DFT results

At the DFT-r2SCAN level, CdZn2Ga2O6 (space group R3m) (on the lattice of CdZn2In2O6) shows a harmonic mean of the directional hole effective masses of 0.797 m₀.